Simulation summary

Mo₃Ti₂S₁₀ (P3m1), anion: S by r2SCAN => ΔE_hydrolysis (to H₂S) -0.62 eV per H₂O
Nb₂InCS₂ (P3̄m1), anion: S by optB86b-vdW => ΔE_hydrolysis (to H₂S) -0.68 eV per H₂O